Calculated properties

DFT-HSE06 gives Sc(HCO2)3 (scandium formate) (R-3c, No. 167) a calculated VBM–CBM gap of 5.55 eV. DFT-r2SCAN gives the Ba-Rh-Sn compound Ba3RhSn3 (C2/m, No. 12) a DOS at EF of 0.42 per eV per atom. DFT-r2SCAN predicts that Sr2AlVO6 (strontium aluminum vanadium oxide) (Fm-3m, No. 225) has a heat of formation of -3.12 eV/atom. r2SCAN+rVV10 gives Ba7Sb4O (C2/m, No. 12) an energy above the ground-state hull of 106 meV atom⁻¹, an E_coh of 3.96 eV/atom, a density of 4.83 g/cm^3 and a ΔHf (incl. SOC) of -1.496 eV/atom. r2SCAN+U predicts that K3Ni2SbO6 (C2/m) has an energy offset ΔE to the next same-spin valence band of 0.00 eV. DFT-r2SCAN gives the Ta-Al compound TaAl14 (P42/mnm, No. 136) a volume per atom of 16.3 A^3/atom. r2SCAN+rVV10 predicts that KRhUSe3 (Cmcm) has a D(EF) with spin-orbit interaction of 0.42 per eV per atom. r2SCAN+U predicts that MgNiP4O12 (C2/c, No. 15) has a first-neighbor distance r(P–O) of 1.47 Å, a first-neighbor distance r(Mg–O) of 1.99 Å and a first-neighbor distance r(Ni–O) of 2.01 Å.